DFT results

At the LDA level, parallel two-layer GaS with the top layer sliding from BccB to CaaC over an AbbA bottom layer (under a vertical pressure of 1 GPa, sites lettered from the bottom, anions in capitals) (remark: the same calculation in r2SCAN+rVV10 missed its lab check) shows a width of a shear domain wall (Frenkel-Kontorova model) of 3.38 nm.